[rVV10] triclinic C6H12Se2 [P-1, triclinic], under 2 GPa: volume = 9.1 Å^3/atom